HSE06@PBE predicts that Li$_{3}$AsO$_{4}$ (Pmn2$_{1}$, no. 31) (+1% (001) biaxial strain) has a computed band gap of 6.0 eV. DFT-PBE gives LiNbO3-type TaLiO$_{3}$ a computed band gap of 3.7 eV. In experiments on TaLiO3 (R3c), the band gap is 4.8 eV. DFT (LDA) gives vacancy-ordered double perovskite SnRb$_{2}$Br$_{6}$ (Fm$\bar{3}$m, no. 225) a computed band gap of 1.1 eV. RPBE predicts that Al4PN3 (P-43m) has a computed band gap of 0.0 eV. DFT-PBEsol gives Ni$_{2}$PdZrSi$_{4}$ (Pm, no. 6) a computed band gap of 0.0 eV. DFT-PBEsol gives InGa3Al2P6 (R3) (-1% uniaxial strain along [1-100]) a computed band gap of 1.3 eV. PBE0 predicts that BiBaLi (P$\bar{6}$m2, no. 187) has a computed band gap of 1.5 eV. DFT (LDA) predicts that SnZrSr$_{2}$O$_{6}$ (I4/m, no. 87) (using the Ba$_{2}$ZrSnO$_{6}$ cell parameters) has a computed band gap of 3.6 eV.